DFT results

Crystal & Space group & System & Theory & Remark & Result \\
\hline
wurtzite-structure GaN with 8.33% of its cation sites occupied by Y & - & (0001) film at -3% biaxial strain, one quasi-random Ga44Y4N48 cell & DFT-PBEsol & not checked against measurements & unit-cell parameter a 3.139 Å; c 5.324 Å \\
Si vacancy with added 2 H near the interface of Si3N4 on Si(001) & - & 3.8 Å into the Si from interface 1 & DFT-r2SCAN & one site in one model; the defect moves or rebonds away from this site; includes a wider rearrangement of the stack; not checked against measurements & binding energy (positive if bound) relative to 2 separate atoms of interstitial H 8.5 Å into the Si (Fermi level at the VBM of Si) 3.16 eV; binding energy (positive if bound) relative to 2 separate atoms of interstitial H 8.5 Å into the Si (Fermi level at the CBM of Si) 3.72 eV \\
β-Si3N4(0001) with NH2 and NH coverages of 6.0 and 6.0 nm⁻² & - & band of the antisymmetric N-C stretch of CH3 bonded to N (mixed with the skeletal bend at Si bonded to two C and two N; rock of CH3 bonded to N; one mode per cell) at the reacting site after the step N-H* + SiMe3(NMe2) → N-SiMe2(NMe2)* + CH4, 1.5 nm² cell & r2SCAN+rVV10 & the product may have lower forms & average length of the stretching bonds 1.453 Å; bond-parallel Cartesian force constant k∥ between the two bonded atoms 20.5 eV/Å²; participation of the named motion in the band 57 % \\
gas-phase dissociative ionization e⁻ + StBu → tBu + S⁺ + 2 e⁻ & - & parent molecule: tert-butanethiyl radical & ωB97M-V//ωB97X-D3(BJ) & not checked against measurements & thermodynamic energy threshold E_thr at 0 K 13.37 eV \\
(2×1)-reconstructed Si(100) surface with each dimer atom capped by a single F & - & etch step (*Si)2(*SiF)SiF + F2(g) → (*Si)(*SiF)SiF2 + *SiF (F2 breaking the Si-Si back bond; doped with As; As in place of a subsurface Si, two bonds from the site), 1.18 nm² cell & r2SCAN+rVV10 & not checked against measurements; a state is metallic, and so sensitive to the k-mesh; for very heavy doping, and the dopant's effect is uncertain by about 0.1 eV & reaction energy from separated reactants to product -7.13 eV \\
splitting off of C from adsorbed CH3C, leaving adsorbed CH3, on Si-terminated tetragonal WSi2(112) & - & - & harmonic transition-state theory on r2SCAN+rVV10//rev-vdW-DF2 & the same calculation in rev-vdW-DF2 missed its lab check on barriers & log₁₀ of the forward rate constant kf (s⁻¹) at 200 °C -11.8; log₁₀ of the forward rate constant kf (s⁻¹) at 300 °C -7.4; log₁₀ of the forward rate constant kf (s⁻¹) at 400 °C -4.3 \\
O vacancy with added N near the amorphous Al2O3/amorphous In3GaZn2O8 interface & - & 0.4 Å into the amorphous Al2O3 from interface 2 & DFT-HSE06 & one site in one model; includes a wider rearrangement of the stack; this method missed its lab check & trap energy ET − EV for the +4/+2 transition, with respect to the a-In3GaZn2O8 valence band 1.45 eV; trap energy ET − EV for the +2/-1 transition, with respect to the a-In3GaZn2O8 valence band 1.85 eV \\
2H-WSe2 (P63/mmc) with As on 1.56% of the Se sites (5.0×10²⁰ cm⁻³) & - & bulk layered crystal, periodic array of neutral dopants, at the undoped r2SCAN+rVV10 lattice, no spin-orbit coupling & TASK on r2SCAN+rVV10 geometries & not checked against measurements & relative band velocity at EF (doped/undoped, with the dopant-array band-folding correction) 0.96; Fermi-surface spectral weight of the unfolded band 78 %; arsenic admixture in the band at the Fermi energy 3.2 %; projected weight of the undoped band on the atom to be replaced, at the Fermi surface 0.4 % \\
wurtzite AlN alloyed with Be and Hf at 12.5% and 12.5% of the cation sites, respectively & - & stress-free, one quasi-random Al36Be6Hf6N48 cell, single domain & DFT (LDA) & not checked against measurements & e33 piezoelectric coefficient 2.63 C/m2; e31 piezoelectric coefficient -0.82 C/m2; e15 piezoelectric coefficient -0.26 C/m2; thin-film piezoelectric stress constant e31,f (clamped) -2.10 C/m2 \\
NbAs & No. 109 & freestanding 0.45 nm thick membrane with (112) surface orientation, made, 4 atomic layers, unlike faces with the top one Nb-terminated, 300 K, current along [1-10] & DFT-r2SCAN & not checked against measurements; gapped, so only thermal carriers conduct and the value is very unsure & ballistic conductance per unit width 0.0276 G₀/nm; ballistic electrical conductance divided by cross-section area 0.0047 ×10¹⁵ S/m²; conductance per unit cross section relative to bulk in the ballistic limit 0.0839; CRTA conductivity divided by the bulk value at identical τ 0.0269 \\
fluorinated bixbyite Y2O3(111), with 3.1 F per nm² & - & reaction Y* + F* + HCl(g) → YCl* + HF(g) at a top Y atom (originally bonded to 3 O and 3 F), 1.94 nm² cell & ωB97M-V//r2SCAN+rVV10 & not checked against measurements & energy of reaction for ligand uptake -0.02 eV \\
gas-phase dissociation Zn(OEt) → Zn + OEt & - & - & ωB97M-V//ωB97X-D3(BJ) & not checked against measurements; a structure keeps a stray imaginary mode & energy required to break the bond at T = 0 K 1.06 eV \\
Cl at the Σ19 (331)[1-10] symmetric tilt grain boundary in fcc Cu & - & one solute atom per 1.11 nm² & RPBE & the same calculation in r2SCAN missed its lab check & minimum segregation energy over all sites, relative to a substitutional site in bulk Cu (negative if bound) -0.87 eV \\
hydroxylated α-cristobalite SiO2(101) with 4.9 single silanols per nm² & - & reaction O-MoOCl3* + H2O + H2O → O-MoOCl2(OH)* + HCl + H2O (co-reactant's ligand exchange; following O-H* + MoOCl4 → O-MoOCl3* + HCl; the grafted Mo is bonded to one O of the surface), 1.63 nm² cell & rev-vdW-DF2//r2SCAN+rVV10 & r2SCAN+rVV10 missed its lab check on barriers; a lower path may exist; no saddle was found & forward reaction barrier from the adsorbed state 1.64 eV \\
Mo(110) (clean surface) & - & Si atom (bonded to 4 Mo of the surface) of reacted SiCl2 (split into Si (on Mo) and 2 × Cl (on Mo)), coverage 0.89 per nm² & r2SCAN ΔSCF on r2SCAN+rVV10 geometries & not checked against measurements; other products may be lower & ΔEB(Si 2p3/2) relative to Si bound to 2 Cl in SiCl2(g), with the adsorbate-free work function φ added to the Fermi-referenced EB -6.52 eV; Si 2p3/2 binding-energy shift excluding final-state relaxation, with the pre-adsorption surface work function added (reference: Si bonded to 2 Cl in gas-phase SiCl2) -2.25 eV; screening contribution ΔE_scr to the Si 2p3/2 XPS shift from Si with 2 Cl nearest neighbours in SiCl2 vapour, after adding the surface's pre-adsorption work function -4.27 eV \\
gaseous RuO2Br⁺ & - & triplet, cation of: bromodioxoruthenium & ωB97X-D3(BJ) & a ground state's spin is unsure & ZPVE 0.185 eV \\